{"formula": "MgRh2", "sg": "P63/mmc", "case": "(10-10) surface, 4.4 Å film", "xc": "r²SCAN+rVV10", "surface energy per unit area [J/m²]": 1.99}